Calculated properties

PBEsol run on InAlNSb (space group P3m1) finished: density of states within about 0.4 eV of the Fermi level = 0.194 states/eV per atom